* Zn₃Se₂Te (#164): GGA-PBEsol elastic constant C33 125.7 GPa, elastic constant C44 37.82 GPa
* TlAlSe₂ (#140), at the lattice parameters of TlGaSe₂: DFT-LDA elastic constant C33 104.1 GPa, elastic constant C44 18.82 GPa, Poisson's ratio (Hill average) 0.285, longitudinal speed of sound in a polycrystal 3.129 km/s, transverse speed of sound in a polycrystal 1.716 km/s, elastic Debye temperature 197.1 K
* Ba₂CaTi₃O₉ (#164): GGA-PBEsol elastic constant C33 334.9 GPa, elastic constant C44 102.9 GPa, Poisson's ratio (Hill average) 0.249, longitudinal speed of sound in a polycrystal 7.753 km/s, transverse speed of sound in a polycrystal 4.485 km/s, elastic Debye temperature 645.0 K
* As₂Te₂Se (#160): PBE+D3(BJ) elastic constant C33 61.17 GPa, elastic constant C44 47.21 GPa, Poisson's ratio (Hill average) 0.249, longitudinal speed of sound in a polycrystal 3.811 km/s, transverse speed of sound in a polycrystal 2.204 km/s, elastic Debye temperature 248.5 K
* trigonal Se: GGA-PBE elastic constant C33 70.96 GPa, elastic constant C44 12.15 GPa, Poisson's ratio (Hill average) 0.224; vs expt.: C33 76.1 GPa (trigonal, single crystal, 298 K), C44 14.9 GPa (hexagonal, single crystal, 300 K), Poisson's ratio 0.27
* B2NAs (P3m1): GFN1-xTB (tight binding) elastic constant C33 602.2 GPa, elastic constant C44 116.2 GPa
* BAlAs2 (P-4m2): GGA-PBE elastic constant C33 178.7 GPa, elastic constant C44 72.23 GPa
* CuPt-ordered GaP₀.₅As₀.₅ (#160): GGA-PBE elastic constant C33 144.8 GPa, elastic constant C44 40.59 GPa, Poisson's ratio (Hill average) 0.225, Vickers hardness (empirical estimate) 6.879 GPa, longitudinal speed of sound in a polycrystal 5.299 km/s, transverse speed of sound in a polycrystal 3.155 km/s